Simulation summary

| Formula | Symmetry | Case | Method | Remark | Result |
|---|---|---|---|---|---|
| intermetallic Ni3Fe | - | (111)-oriented slab, about 10 Å thick, with Pd for the outermost Ni | LDA (VWN) | - | density of states within about 0.2 eV of the Fermi energy 0.853 states/eV per atom; max. atomic spin moment m_s 2.957 μ_B |
| tetratantalum hafnium pentacarbide(100) surface | C2/m, monoclinic | 13.7 Å film | PBEsol | - | density of states within about 0.2 eV of the Fermi energy 0.325 states/eV per atom |
| vanadium manganese carbide (VMnC) | I-4m2, tetragonal | (100) facet, 7.9 Å film | PW91 | doubtful | density of states within about 0.2 eV of the Fermi energy 1.028 states/eV per atom |
| intermetallic AuAg6(11-20) surface | R-3, rhombohedral | 11.4 Å film | PBEsol | - | density of states within about 0.2 eV of the Fermi energy 0.284 states/eV per atom |
| indium bismuthide | - | (100)-oriented slab, about 7 Å thick, with As for the outermost Bi | PBEsol | doubtful | density of states within about 0.2 eV of the Fermi energy 0.285 states/eV per atom |
| L10 NiFe | P4/mmm | (110) surface, 7.0 Å film | PBEsol | - | density of states within about 0.2 eV of the Fermi energy 1.060 states/eV per atom; spin polarisation of the electronic states near the Fermi level -66.36 %; max. atomic spin moment m_s 2.891 μ_B |
| C49-titanium disilicide(100) surface | - | 5.3 Å film | PBEsol | - | density of states within about 0.2 eV of the Fermi energy 0.822 states/eV per atom |
| face-centered tetragonal indium(100) surface | - | 6.7 Å film | LDA | doubtful | density of states within about 0.2 eV of the Fermi energy 0.509 states/eV per atom |